Compound	Space group	Method	Θ_D (elastic) [K]
Zn2Cd4SeTe5	P3m1	DFT (PBEsol)	180.1